First-principles data

Compound; Symmetry; System; Functional; Remark; Net spin moment of the cell [μB]; Largest spin moment on one atom [μB]
RbNaCuP; P2_1/m, No. 11; neutral vacant phosphorus site, cell size N_atoms = 32; PBEsol; doubtful: the moment doesn't fit the electron count, so bands are partly filled on this k-mesh; 0.666; 0.021
corundum-type In2O3; R-3c, No. 167; substitutional strontium impurity at the indium site, 1/16 substitution; PBEsol; -; 1; 0.111